compound & case & method & remark & W-O bonds per unit interface area, from electrode W to oxide O [per nm²] & mean W-O bond length across the electrode/oxide interface [Å] \\
\hline
a stack of orthorhombic Hf0.5Zr0.5O2 between W(001) electrodes with 6.0 more O per nm² & interface 2 & r2SCAN meta-GGA & one small model of the interface & 20.3 & 2.06 \\